r²SCAN+rVV10 predicts that Pt4Cu5Al3 in P3m1 (on the lattice of Ag4Cu5Al3) has a density of states within about 0.4 eV of the Fermi energy of 0.331 states/eV per atom.

vdW-DF3-opt2 gives Al3 Cu2 Hf1 Ni1 Sc2 in Amm2, no. 38 a density of states within about 0.4 eV of the Fermi energy of 0.539 states/eV per atom.

rVV10 gives V2SnPt2Te10 in Cm a density of states within about 0.4 eV of the Fermi energy of 0.567 states/eV per atom, a degree of spin polarisation around EF of 29.40 % and a maximum local spin moment of 1.744 μB.

PBEsol predicts that Li9Mg2CdO3 (lithium magnesium cadmium oxide) in P-3m1, no. 164 (on the lattice of Li9Mg2CoO3) has a density of states within about 0.4 eV of the Fermi energy of 0.375 states/eV per atom.